Simulation summary

r2SCAN+rVV10 gives CaUO4 (R-3m) a ΔHf of -3.52 eV/atom. Experimentally, CaUO4 (R-3m) has a formation enthalpy of -478.4 kcal/mol (298 K).
r2SCAN+rVV10 gives potassium hexachloromolybdate(IV) (I4/mmm) a ΔHf of -1.75 eV/atom. Experiment gives K2MoCl6 (Fm-3m) a formation enthalpy of -1464 kJ/mol.
PBE gives Bi₃O₃ClF₂ (Pmn2₁) a ΔHf of -1.62 eV/atom.
r2SCAN+D3 gives the rubidium hafnium zirconium iodide RbHfZr₂I₆ (P-1) (spin-unpolarized) a ΔHf of -1.05 eV/atom.
r2SCAN+D4 predicts that AuTeCl (P-3) has a ΔHf of -0.35 eV/atom.
r2SCAN+U+rVV10 predicts that the thallium iron chloride TlFeCl₄ (P2₁/m) has a ΔHf of -1.11 eV/atom.
r2SCAN gives Na₂BaVO₄F (I4/mcm) a ΔHf of -2.85 eV/atom.
r2SCAN predicts that the sodium palladium indium oxide NaPd₂InO₆ (Cmcm) has a ΔHf of -1.03 eV/atom.